Simulation summary

crystal  system  method  mean bond length d_av of Li away from the domain wall [Å]  mean bond length d_av of Nb away from the domain wall [Å]  mean bond length d_av of Ta away from the domain wall [Å]  average bond length of Li at the domain wall [Å]  average bond length of Nb at the domain wall [Å]  average bond length of Ta at the domain wall [Å]
180° DW parallel to (11-20) in R3c LiNb0.636Ta0.364O3  the Y wall, one random arrangement of 220 sites  r2SCAN+rVV10  2.135  2.000  1.994  2.151  1.990  1.986